Simulation summary

crystal & space group & case & theory & remark & energy of formation [eV/atom] \\
\hline
HgZnTe2 & R3m & - & LDA & - & -0.26 \\
ordered Ge$_{0.375}$Sn$_{0.25}$Si$_{0.375}$ & No. 8 & - & PBEsol & - & 0.07 \\
B2 TiZn & No. 221 & - & rSCAN & doubtful: it includes the strain energy of another functional's geometry & -0.22 \\
In$_4$Ga$_3$BAl$_2$Sb$_{10}$ & No. 5 & - & r2SCAN & - & -0.12 \\
Hf$_4$Sn$_2$SiGeO$_{16}$ & No. 47 & - & SevenNet-0+D3(BJ) (machine-learned potential) & - & -2.77 \\
ZrSiC2 & R3m & - & LDA & doubtful: it includes the strain energy of another functional's geometry & 0.04 \\
NbWS$_4$ & No. 12 & two-dimensional structure, 1-layer slab & LDA & doubtful: it includes the strain energy of another functional's geometry & -1.15 \\
ordered MoS$_{0.75}$Te$_{1.25}$ & No. 6 & - & LDA & doubtful: it includes the strain energy of another functional's geometry & -0.47 \\